Simulation summary

compound & symmetry & expt. & method & E$_{form}$ [eV per atom] \\
\hline
RbTl$_3$Cr$_2$V$_2$Cl$_{12}$ & No. 6 & - & r2SCAN meta-GGA & -1.54 \\
Cs$_{10}$AgCu$_4$Nb$_4$SbTe$_{20}$ & No. 5 & - & r2SCAN meta-GGA & -0.79 \\
YRhZrRuTe$_2$ & No. 160 & - & DFT (PBEsol) & -0.91 \\
CaO & Cmcm & CaO (rock-salt, Fm-3m): formation enthalpy = -151.9 kcal/mol, or -3.294 eV/atom (298 K) & r2SCAN meta-GGA & -3.12 \\
Lu$_2$OsAl$_3$ & No. 194 & - & r2SCAN meta-GGA & -0.49 \\
Nb$_2$N$_3$ & No. 62 & - & DFT-LDA & -1.34 \\
Ir2PtSn3 & P63/mcm & - & r2SCAN meta-GGA & -0.39 \\
Al$_3$AsS$_3$ & No. 25 & - & r2SCAN+rVV10 & -1.03 \\